According to r²SCAN+rVV10, the band of the Si-O stretch of OH bonded to Hf and Si (one mode per cell) at the reacting site before the step O-HfCl(OH)2* + H2O → O-Hf(OH)3* + HCl (earlier: HfCl4 binds at O-H and loses Cl as HCl, then H2O replaces the grafted group's Cl with OH, releasing HCl (twice)) on α-cristobalite SiO2(101) with a single-silanol density of 4.9 nm⁻² (simulation cell of 1.6 nm²) (remark: such values missed their lab check in r2SCAN+rVV10) has a harmonic wavenumber of 840 cm-1 and a harmonic wavenumber with D in place of H of 855 cm-1.
At the HSE06+D3(BJ)//r²SCAN+rVV10 level, a 4-atom In cluster on bare Si(100), with buckled dimers (p(2×2)) (unreacted with the surface) (remark: the same calculation in r2SCAN+rVV10 missed its lab check; the flat form isn't level) shows an energy of the heaped or upright form less the flat-lying form of 1.76 eV.
According to r²SCAN on HSE06 geometries, Mo on Al's site in α-Al2O3 (space group R-3c) (charge -1, spin 1, about C3 symmetry, nucleus: Al with 6 O at 1.80 to 1.99 Å, 3.49 Å from the atom with the most spin, mean of 3 alike) has a quadrupole coupling eQVzz/h of ²⁷Al of -4.44 MHz and a net spin on the atom (in its Voronoi cell) of 0.003 electrons.
According to r²SCAN+rVV10//rev-vdW-DF2, the reaction Si2H6* → 2 SiH3* on Si-terminated TaSi2(10-12) precovered with 11.8 Si per nm² (1.53 nm² cell) (remark: the same calculation in rev-vdW-DF2 missed its lab check on clean surfaces' barriers) has an activation barrier from the adsorbed reactant of 1.00 eV, a reverse activation barrier from the separately adsorbed products of 2.64 eV and an energy of the transition state relative to the gas-phase reactant of 0.54 eV.
According to HSE06, H interstitial in an amorphous Sn-Zn mixed oxide (Sn:Zn = 1:1 by moles of metal) (remark: a learned potential made the glass; not checked against measurements; only 5 of 18 sites gave a value; in r2SCAN it would probably ionise first at most sites; a larger cell would probably lower r2SCAN's barrier at some sites) has a standard deviation over sites of the lowest single-hop barrier (charge -1, from H on metal to a hydroxyl) of 0.25 eV.
At the HISS level, the V_Ga-As_Ga complex in GaAs (overall spin moment 2 μB when the defect charge is +1, 1 μB when it is 0) (remark: the same atoms are lower as another defect; the spin is unsure; such barriers missed their lab check, and real ones can be far lower) shows a Marcus capture barrier (electron capture at charge +1) of 1.49 eV and a Marcus capture barrier (hole capture at charge 0) of 0.00 eV.
At the PBE0-D3(BJ)/SMD//B3LYP-D4 level, the aqueous cleavage of the Si-Si bond of SiH2-SiH2 in the ring SiH2(SiH2)5 (a cluster model of amorphous silicon) by F⁻ (3 further explicit waters, etchant at 1 mol/L, an alternative to the lowest path found, associative path) (remark: this method missed its lab check; rough, as a constrained structure stands in for a saddle) shows a Gibbs energy barrier at 25 °C (largest rise from the reactants or any minimum reached first) of 102.8 kJ/mol.
At the r²SCAN ΔSCF level, an O atom (of a hydroxyl; neighbours Zn at 2.01 Å (which has 4 O), Zn at 2.06 Å (4 O), Zn at 2.10 Å (4 O); H at 0.968 Å; 0.97 Å from the defect) at interstitial H (charge +1; as a hydroxyl; nearest metals Zn at 2.6 Å, Zn at 2.6 Å, Zn at 2.7 Å, Zn at 3.1 Å and Ga at 3.4 Å) in amorphous Ga-Zn oxide (Ga:Zn = 1:5) (remark: a learned potential made the glass; includes a lasting rearrangement of the glass; without the cell's charged background, about 0.2 eV higher per unit of positive charge) shows a core-level O 1s binding-energy shift (relative to its element's mean in the defect-free film) of 1.60 eV.
According to r²SCAN + harmonic transition-state theory, migration of the bromine interstitial in tetragonal Ru2Al3 (space group No. 139) (fastest direction, in the (001) plane, at 1 bar Br2, assuming a dilute solution and no compound formation) (remark: not checked against measurements; the small cell strains the interstitial, raising its energy; the small cell strains the saddle, raising its energy; reaching this path from the most stable site may cost more) has a log10 of the permeability in atoms/(m s) (100 °C) of -97.4, a log10 of the permeability in atoms/(m s) (400 °C) of -46.3 and a log10 of the permeability in atoms/(m s) (800 °C) of -22.6.
According to TASK, an O vacancy with added H near the interface of monoclinic HfO2(001) on amorphous SiO2 (2.5 Å into the monoclinic HfO2 from interface 1) (remark: one site in one model; a metastable level in HSE06; the passivant doesn't stay bonded at the defect; a nearby site is lower; a lower state of another sort isn't counted; its depth differs with its charge; the same calculation in HSE06 missed its lab check) has a transition level above valence band of monoclinic HfO2 (+2/+1) of 1.38 eV.
According to r²SCAN on HSE06 geometries, the Nb_Hf-C_O complex in monoclinic HfO2 (charge +2, spin 1/2, on the O site with 3 Hf at a mean 2.08 Å, about C1 symmetry, nucleus: Hf with 7 O at 2.02 to 2.24 Å, 3.1 Å from the atom with the most spin) (remark: hardly checked against measurements for such a metal; the isotropic part lacks core polarization) has an isotropic ¹⁷⁷Hf hyperfine coupling a of 29.6 MHz and an axial ¹⁷⁷Hf hyperfine coupling b (A∥ = a + 2b) of 1.95 MHz.
At the r²SCAN+rVV10 level, the reaction Si-CH3 + H2S → Si-SH + CH4 of one molecule with one Si-CH3 bond in organosilicate glass (SiCOH) with CH3/Si = 1 (Si22C22O33H66 model) (pre-reaction complex at one 1.85 Å Si–C bond chosen for a low-energy transition state, attacked Si bonded to 2 O and 2 C, leaving C bonded to 3 H and 1 Si at 111°, 111° and 113° to that bond) (remark: the glass is a bond-switching model) shows a Bader charge of the attacked Si of 3.04 e, a Bader charge of the leaving C of -0.76 e, a Bader charge of the molecule's S of 0.06 e and a Bader charge of the transferred H of -0.02 e.
At the level of a mean-field microkinetic model on rev-vdW-DF2 (worse than guessing on published processes), the Ir(CH2CHCH2)(CO)3/H2O thermal ALD process for Ir on Ir(111) (doses: 10 Pa for 2 s then 100 Pa for 10 s, with 5 s purges) (remark: this model missed its lab check; the model has no sink for the precursor's carbon, so any that stays limits growth; unlimited, CVD-like growth from an endless supply of gas, with solid C favoured) shows a net Ir growth per cycle (100 °C) of 3.1 atoms/nm², a net Ir growth per cycle (300 °C) of 17 atoms/nm² and a net Ir growth per cycle (400 °C) of 1300 atoms/nm².
At the r²SCAN+rVV10 level, the reaction Hf* + 4 F* + 4 SiBr4(g) → Hf vacancy + HfBr4(g) + 4 SiFBr3(g) at a top Hf atom (originally bonded to 6 F; already out on the surface, 6.3 Å from its lattice site) on fluorinated m-HfO2(-111) with 18.3 F/nm² (rebuilt surface, 1.31 nm² simulation cell) (remark: this method missed its lab check on which materials etch; the surface has many rebuilt forms, and lower ones may exist; the surface is metastable, as it has a lower form) shows an overall reaction energy per atom removed of 1.16 eV.
According to r²SCAN molecular dynamics, a recoiling Si atom in Si2N2O (sinoite structure, axes c < b < a, bonded to 3 N and 1 O, 200-atom cell at 0 K, kicked along [-1 0.3 -0.33], 23° from pointing at a bonded neighbour, on a line that passes 0.6 Å from the O atom 1.5 Å ahead) (remark: this method missed its lab check in oxides; from the kinematics of one head-on collision with a free atom) has a minimum Xe ion energy to give the threshold recoil (for any lasting damage) of 53.6 eV and a minimum electron energy to give the threshold recoil (for any lasting damage) of 306 keV.
According to HSE06 + transition-state theory with a kT/h prefactor, an N dangling bond (backed by two Si) near the interface of Si3N4 on GaN(1-100) (3.1 Å into the amorphous Si3N4 from interface 1, total charge 0, reaction: N• + H2 → N-H + H) (remark: one path at one site in one model; not checked against measurements) has a log10 of the zero-point-corrected forward rate per second (at 125 °C) of 9.8, a log10 of the zero-point-corrected forward rate per second (at 400 °C) of 11.3, a log10 of the zero-point-corrected reverse rate per second (at 125 °C) of 1.3 and a log10 of the zero-point-corrected reverse rate per second (at 400 °C) of 6.3.
According to r²SCAN+rVV10, the reaction Zn-O + CH3OH → Zn-OCH3 + H-O of one molecule with one Zn-O bond in amorphous InGaZnO4 (at one 1.97 Å bond picked for a low transition state, with the attacked Zn bonded to 4 O, and the leaving O to 2 Zn and 2 In at angles of 84°, 113° and 166° to the bond) (remark: this method missed its lab check on reaction energies; a learned potential made the glass; other bonds change too; the search is unsure in glasses with a metal) has a free energy of reaction (each gas at 1 bar, 25 °C) of 1.10 eV, a free energy of reaction (each gas at 1 bar, 400 °C) of 1.86 eV and a free energy of reaction (each gas at 1 bar, 900 °C) of 2.84 eV.
At the r²SCAN + one-dimensional multiphonon theory with HSE06 coupling level, the V_Ga-S_N complex in GaN (overall spin moment 1 μB when the defect charge is -1, 0 μB when it is -2) (remark: such values missed their lab check badly, and real capture can be far faster) shows a direct multiphonon capture cross-section at 300 K (electron capture at charge -1) of 7.1e-20 cm².
According to a mean-field microkinetic model on r²SCAN+rVV10//rev-vdW-DF2 (worse than guessing on published processes), thermal ALD of Al3Ti on Al-terminated Al3Ti(110) from Ti(N(CH3)2)3Cp, then Al(CH3)2Cl, then H2 (doses: 10 Pa for 2 s then 100 Pa for 10 s then 100 Pa for 10 s, with 5 s purges) (remark: this model missed its lab check; the model has no sink for the precursor's carbon, so any that stays limits growth; saturation is unsure, as dense layers rebuild the surface; the cycles deposit an excess of the co-reactant's metal, with solid AlN favoured; the co-reactant alone keeps depositing its own metal) has a net Ti growth per cycle (400 °C) of 0.00 atoms/nm².
According to LC-ωPBE-D3(BJ)/SMD//B3LYP-D4, aqueous acid attack by H3O⁺ on cluster-modeled Al2O3 (AlF2(H2O)-OAl(OH)2(H2O)) with hydrolytic Al-O bond rupture (hydrolytic pathway, 1 M etchant, 3 added explicit waters) (remark: this method missed its lab check; the change with temperature is unreliable; the metal has fewer neighbors than in many solids, so may react far more easily than its film; the metal may hold too few waters; ωB97M-V's barriers on metals are below measured ones; forms with a further bridge, which can be much lower, were left out) has a log10 of the Eyring rate per bond in s⁻¹ (80 °C, 1 mol/L of etchant) of 7.2 and a log10 of the Eyring rate per bond in s⁻¹ (160 °C, 1 mol/L of etchant) of 8.3.
At the LAK on r²SCAN geometries level, an O atom (bonded to 1 In and 3 Zn at 1.96 to 2.21 Å) in amorphous In-Zn oxide (In:Zn = 1:2) (defect-free, quenched sample 5) (remark: such values missed their lab check; a learned potential made the glass) shows a quadrupole coupling C_Q of ¹⁷O of -1.80 MHz.
At the rev-vdW-DF2 with HSE06 band edges level, H on As's site in Ga7AlAs8 (space group F-43m) (an ordered alloy, on the 16e site with 4 Ga neighbours at a mean 2.46 Å, with the pure elements as reservoirs) (remark: not checked against measurements) shows a formation energy with Fermi level in mid gap of 2.75 eV and a most stable charge with Fermi level in mid gap of 0.00 e.
At the level of a mean-field microkinetic model on rev-vdW-DF2 (worse than guessing on published processes), thermal atomic layer deposition of Ti5Si3 from TiF4, followed by Si2Cl6 and then H2, on the mixed Si/Ti-terminated Ti5Si3(0001) surface (doses: 10 Pa for 2 s then 100 Pa for 10 s then 100 Pa for 10 s, with 5 s purges) (remark: this model missed its lab check; some by-products' volatility is assumed; no growth of Ti5Si3; that may be false, as this functional puts deposition too far uphill) shows a net Si growth per cycle (200 °C) of 0.00 atoms/nm² and a net Ti growth per cycle (200 °C) of -0.0063 atoms/nm².
According to rev-vdW-DF2//r²SCAN+rVV10, the reaction HCl(g) → HCl(surface, split or whole) on initially bare α-MoO3(010), after adsorbing 5.4 HCl per nm² (1.29 nm² cell) (remark: not checked against measurements; a rebuilt layer, which a real surface needn't reach; the slab may be too thin) has a mean reaction energy (from zero up to this coverage) of -0.32 eV and a mean reaction energy (from 3.1 per nm² up to this coverage) of -0.36 eV.